1. CaSbS2Br (space group C2/m): r2SCAN+rVV10 formation energy -1.34 eV atom⁻¹
2. hexagonal InAlSe₃ (space group P6₁, No. 169): HSE06 V/N 27.4 Å3/atom
3. hexagonal V₂RhC (space group P6₃/mmc, No. 194): r2SCAN formation energy -0.55 eV atom⁻¹
4. triclinic AgHg₈Cd₇Se₈S₈ (space group P1, No. 1): r2SCAN+rVV10 bulk elastic modulus 57 GPa
5. monoclinic Sr₂LaGa₁₁O₂₀ (space group Cm, No. 8): an optimally tuned hybrid with spin-orbit coupling computed bandgap 5.68 eV
6. tetragonal La₂ZnO₄ (space group P4₂/ncm, No. 138): HSE06 computed minimum direct band gap 3.10 eV, bandgap calculated with spin–orbit coupling (SOC) 3.10 eV
7. zinc blende carborundum, Mn on the Si site (MnSi): r2SCAN, against HSE06's band edges donor depth below E_c 0.68 eV, energy of the defect's acceptor level (E_VBM = 0) 2.01 eV, energy separation between the deepest defect level and the nearest band edge 0.68 eV, defect emission peak energy 1.24 eV, classical capture barrier 1.25 eV
8. triclinic Na₆Hf₂O₇ (space group P1̄, No. 2): r2SCAN+rVV10 bulk elastic modulus 88 GPa